Calculated properties

Calculations on AlPtO₄ (Cmmm, orthorhombic) with DFT-r2SCAN yield a ρ_calc of 8.00 g/cm3, an E_hull (compound itself excluded from the hull) of 39 meV atom⁻¹, a crystal binding energy relative to isolated atoms of 5.09 eV/atom and a density of states at the Fermi level of 0.41 per eV per atom.